compound, symmetry, theory, result
HfZrInC, "R3m, rhombohedral", r2SCAN meta-GGA, hafnium 5d occupation number per atom 2.9; zirconium 4d occupation number per atom 2.9; E_F-referenced center of mass of the occupied Zr 4d partial DOS -2.37 eV; indium 5s occupation number per atom 1.2; E_F-referenced center of mass of the occupied In 5s partial DOS -5.29 eV; indium 5p occupation number per atom 2.2
TiRhGe, Ima2, r2SCAN meta-GGA, distance between the nearest rhodium and germanium atoms 2.48 Å; distance between the nearest titanium and germanium atoms 2.61 Å
CsK2GaBr4, "Cmcm, orthorhombic", r2SCAN with spin–orbit coupling, energy separation of the spin-split valence bands 0.00 meV; valence-band spin-splitting coefficient α 0.00 eV Å; spin-orbit-induced spin splitting in the conduction band 0.00 meV; CB spin-splitting coefficient α 0.00 eV Å
Y3ZrAl8, P3m1, r2SCAN meta-GGA, compression modulus 92 GPa
MoPd3Pt4, "I4/mmm, tetragonal", r2SCAN meta-GGA, "ε″ (interband, 3 eV) 17; ε″ (interband, 5 eV) 5.0"
schmitterite (UTeO5), -, r2SCAN+rVV10, C44 74.4 GPa; C55 12.5 GPa; C66 33.4 GPa
Ti3FeNi2, "P4/mmm, tetragonal", r2SCAN meta-GGA, R(450 nm) 50 %; R(550 nm) 48 %; R(633 nm) 46 %; R(650 nm) 46 %
Pd2RhTe2, "Ibam, orthorhombic", r2SCAN meta-GGA, distance between the nearest rhodium and tellurium atoms 2.59 Å; distance between the nearest palladium and tellurium atoms 2.63 Å
Rb3Ho3HfS8, R-3m, r2SCAN+rVV10, ΔE(VB1–VB2) 0.00 eV
La2Mg4FeRh, Amm2, r2SCAN meta-GGA, average volume per atom 23.4 Å^3/atom
TiNi6Zn, P4/mmm, r2SCAN meta-GGA, Re(ε) at 633 nm -7.1; ε″(633 nm) 38
V(SO4)2, "P1, triclinic", r2SCAN+U shifted to the HSE06 gap, calculated energy difference ΔE (absorption onset minus band gap) 0.05 eV; direct absorption edge (α = 10 μm⁻¹) 3.31 eV; absorption coefficient at 589 nm from direct transitions 0.00 per μm; theoretical maximum power conversion efficiency of a 0.5 μm thick solar cell from direct absorption 12.7 %
Y2Mg2Pd3, "C2/m, monoclinic", r2SCAN meta-GGA, average volume per atom 20.9 Å^3/atom
V3Sb2, "C2/m, monoclinic", r2SCAN meta-GGA, magnetic polarization J 0.24 T; electron spin polarisation at ε_F -2 %
LaInSn6, "P4/mmm, tetragonal", r2SCAN meta-GGA, formation energy -0.18 eV/atom
LaSmNI2Br, "C2/m, monoclinic", r2SCAN+rVV10, average volume per atom 30.7 Å^3/atom